Computed values

Q: What does PBEsol give for a neutral Zr vacancy in ZrNbGe2Sb2 (space group P4mm) (24-atom supercell, elemental reference states)?
A: The defect formation enthalpy ΔH_f is 3.82 eV.

Q: What does r2SCAN+SOC give for a neutral Ge-on-W antisite (next to 3 Ge and 7 Si) in VW4Ge2Si8 (space group Fmm2) (45-atom supercell, elemental reference states) (remark: doubtful: it includes the strain energy of another functional's geometry)?
A: The defect formation enthalpy ΔH_f is 4.61 eV.

Task: estimate the r2SCAN+D3(BJ)-ATM result for a neutral Ti vacancy (15-fold site) in Ti3InO (space group Cmcm) (30-atom supercell, elemental reference states).
Answer: defect formation enthalpy ΔH_f 2.02 eV

Q: What does r2SCAN give for a neutral S-on-P antisite in UPS (space group P4/nmm) (24-atom supercell, elemental reference states) (remark: doubtful: it includes the strain energy of another functional's geometry)?
A: The defect formation enthalpy ΔH_f is -0.77 eV.

Q: What does BLYP give for a neutral Ca-on-Sr antisite in Sr3Ca3As4P2 (space group P-62m) (36-atom cell, from the pure elements) (remark: doubtful: it includes the strain energy of another functional's geometry)?
A: The defect formation enthalpy ΔH_f is -0.16 eV.

Task: estimate the BEEF-vdW result for a neutral Pd vacancy (next to 9 Pd and 3 Rh) in RhPd4 (space group R-3m) (palladium-rich, 35 atoms/cell) (remark: doubtful: it includes the strain energy of another functional's geometry).
Answer: defect formation enthalpy ΔH_f 0.86 eV

Task: estimate the BLYP result for a neutral Zr vacancy in Zr2TiNi9 (space group P4/mmm) (48-atom supercell, elemental reference states) (remark: doubtful: it includes the strain energy of another functional's geometry).
Answer: defect formation enthalpy ΔH_f 0.97 eV

Task: estimate the BEEF-vdW result for a neutral Ti vacancy (site 3 of 3) in W3Ti5Si8 (space group Pmm2) (32-atom cell, from the pure elements) (remark: doubtful: it includes the strain energy of another functional's geometry).
Answer: defect formation enthalpy ΔH_f 2.62 eV

Q: What does PBEsol give for a neutral Ti-on-In antisite in Hf2TiInC (space group P4/mmm) (30-atom supercell, elemental reference states)?
A: The defect formation enthalpy ΔH_f is 0.97 eV.

Q: What does r2SCAN give for a neutral Ag-on-Au antisite (site 3 of 3) in La2Au4AgGe3 (space group P-4m2) (30-atom supercell, elemental reference states)?
A: The defect formation enthalpy ΔH_f is 0.71 eV.

Task: estimate the MACE-MPA-0 (machine-learned potential) result for a neutral H interstitial in Ti3Hf2C2N3 (space group R-3m) (40-atom supercell, elemental reference states).
Answer: defect formation enthalpy ΔH_f 1.09 eV

Q: What does r2SCAN give for a neutral O vacancy (next to 1 Ca, 1 In and 1 Os) in Ca2OsInO6 (space group P2_1/c) (40-atom supercell, elemental reference states) (remark: not the ground state)?
A: The defect formation enthalpy ΔH_f is 4.68 eV.

Task: estimate the HSE06 result for a neutral N vacancy (site 1 of 8) in InGaAl2N4 (space group Pm) (32-atom cell, from the pure elements) (remark: doubtful: it includes the strain energy of another functional's geometry).
Answer: defect formation enthalpy ΔH_f 4.75 eV

Q: What does PBEsol give for a neutral Cs vacancy in CsLaSTe (space group R3m) (28-atom supercell, elemental reference states)?
A: The defect formation enthalpy ΔH_f is 2.76 eV.

Q: What does MACE-MPA-0 (machine-learned potential) give for a neutral C vacancy (next to 2 Mo and 4 Ta) in Ta2Mo4C3 (space group C2/m) (27-atom cell, from the pure elements)?
A: The defect formation enthalpy ΔH_f is 1.64 eV.

Task: estimate the PBEsol result for a neutral As vacancy (site 1 of 2) in Ga5As2Sb3 (space group Cm) (30-atom cell, from the pure elements) (remark: doubtful: a label or description may not fit the structure that was computed).
Answer: defect formation enthalpy ΔH_f 2.72 eV

Task: estimate the PBEsol result for a neutral H interstitial in Be12W (space group I4/mmm) (tungsten-rich, 52 atoms/cell).
Answer: defect formation enthalpy ΔH_f 0.83 eV

Q: What does PET-OMat-S (machine-learned potential) give for a neutral Mo vacancy in V6MoFe (space group Pm-3) (32-atom supercell, elemental reference states)?
A: The defect formation enthalpy ΔH_f is 2.14 eV.

Q: What does HSE06 give for a neutral Sr vacancy (next to 3 La, 12 Pt and 1 Sr) in Sr3LaPt8 (space group Cm) (36-atom supercell, elemental reference states) (remark: doubtful: it includes the strain energy of another functional's geometry)?
A: The defect formation enthalpy ΔH_f is 1.33 eV.

Q: What does r2SCAN give for a neutral In vacancy (site 2 of 3) in In3Ga4Sb7 (space group P1) (28-atom supercell, elemental reference states)?
A: The defect formation enthalpy ΔH_f is 2.54 eV.

Q: What does PBEsol give for a neutral Mg vacancy (6-fold site) in MgV2O4 (space group R3m) (28-atom cell, from the pure elements)?
A: The defect formation enthalpy ΔH_f is 2.67 eV.

Task: estimate the SCAN result for a neutral Na interstitial in Na2AgSbBr6 (space group R3) (30-atom cell, from the pure elements) (remark: doubtful: it includes the strain energy of another functional's geometry).
Answer: defect formation enthalpy ΔH_f -0.88 eV

Task: estimate the optB88-vdW result for a neutral Ti vacancy in Hf2TiCN2 (space group P-3m1) (24-atom cell, from the pure elements) (remark: doubtful: it includes the strain energy of another functional's geometry).
Answer: defect formation enthalpy ΔH_f 3.59 eV

Q: What does BLYP give for a neutral La vacancy (site 2 of 4) in La9AlSn2 (space group P4/mmm) (24-atom supercell, elemental reference states) (remark: doubtful: it includes the strain energy of another functional's geometry)?
A: The defect formation enthalpy ΔH_f is 0.60 eV.

Q: What does PET-OMat-S (machine-learned potential) give for a neutral Cu-on-Ir antisite (next to 4 Cu and 8 Ir) in Ir3Cu (space group C2/m) (iridium-rich, 36 atoms/cell)?
A: The defect formation enthalpy ΔH_f is -0.12 eV.

Q: What does PBEsol give for a neutral N vacancy (site 3 of 4) in Sc6AlN7 (space group C2/m) (42-atom supercell, elemental reference states)?
A: The defect formation enthalpy ΔH_f is 3.60 eV.

Task: estimate the HSE06 result for a neutral Fe vacancy in BaFe2C2 (space group I4/mmm) (25-atom supercell, elemental reference states) (remark: doubtful: it includes the strain energy of another functional's geometry).
Answer: defect formation enthalpy ΔH_f 1.04 eV

Task: estimate the PBEsol result for a neutral O vacancy in MnPd2O6 (space group P-31m) (27-atom cell, from the pure elements) (remark: doubtful: it includes the strain energy of another functional's geometry).
Answer: defect formation enthalpy ΔH_f 2.00 eV

Task: estimate the rev-vdW-DF2 result for a neutral C vacancy (next to 3 Hf and 3 Ta) in HfTa3C2As2 (space group P3m1) (32-atom supercell, elemental reference states) (remark: doubtful: it includes the strain energy of another functional's geometry).
Answer: defect formation enthalpy ΔH_f 3.04 eV

Task: estimate the HSE06 result for a neutral Te vacancy in BaAg3Te3 (space group R-3) (28-atom supercell, elemental reference states) (remark: doubtful: it includes the strain energy of another functional's geometry).
Answer: defect formation enthalpy ΔH_f 0.08 eV

Task: estimate the PBEsol result for a neutral Y vacancy in YB (space group Cmcm) (boron-rich, 36 atoms/cell).
Answer: defect formation enthalpy ΔH_f 2.11 eV

Q: What does PBEsol give for a neutral O vacancy (site 1 of 3) in KVS2O8 (space group C2/m) (36-atom supercell, elemental reference states)?
A: The defect formation enthalpy ΔH_f is 2.91 eV.